{"formula": "HfNi₃Cu₂", "sg": "R3m", "xc": "r²SCAN, from the Fermi surface", "mean intraband plasma frequency [eV]": 3.34}
{"formula": "ScNiAl", "sg": "P-62m", "xc": "r²SCAN, from the Fermi surface", "mean intraband plasma frequency [eV]": 4.35}